DFT results

DFT (r2SCAN) gives Cs2OsO2F4 in I4/mmm, no. 139 a volume of 20.9 Å³ per atom.
r2SCAN+rVV10 predicts that C11H8Fe2O7Te2 in P-1, no. 2 has a volume of 12.7 Å³ per atom.
DFT (r2SCAN) gives YOsGeSi in P21/m, no. 11 a volume of 18.5 Å³ per atom.
DFT (r2SCAN) gives Cu3Ag in P-1, no. 2 a volume of 12.9 Å³ per atom.
DFT (r2SCAN) gives Na4TmSc3Se8 in R-3m, no. 166 a volume of 23.4 Å³ per atom.
DFT (r2SCAN) gives Ce3CBi in Pm-3m, no. 221 a volume of 26.0 Å³ per atom.
DFT (r2SCAN) predicts that La2MnScSe5 in Cmc21, no. 36 has a volume of 24.7 Å³ per atom.
DFT (r2SCAN) gives Sr3Zn2Sn4 in C2/m, no. 12 a volume of 29.6 Å³ per atom.
DFT (r2SCAN) gives MnAu6Sn in P4/mmm, no. 123 a volume of 18.1 Å³ per atom.
DFT (r2SCAN) gives NbV2Al2 in C2/m, no. 12 a volume of 15.2 Å³ per atom.
DFT (r2SCAN) predicts that RaLa2PtO5 in P4/mbm, no. 127 has a volume of 16.1 Å³ per atom.
DFT (r2SCAN) predicts that Hf2TiPd4As4 in Pm has a volume of 17.6 Å³ per atom.